Calculated properties

InB2N2P (Imm2, orthorhombic) by PET-OMAD-S (machine-learned potential) (remark: without LO-TO splitting) -> ω_max(Γ) 1216 1/cm